First-principles data

single adatom of Mo on the Cu(111) substrate capped with one pseudomorphic Ir layer; PBEsol (remark: not checked against measurements; the added element's arrangement is assumed); hopping diffusion barrier in the easiest direction 0.543 eV
single Cu adatom on Ru(0001) with 0.25 ML Pt substituted into the top layer; RPBE (remark: not checked against measurements; the added element's arrangement is assumed); hopping diffusion barrier in the easiest direction 0.172 eV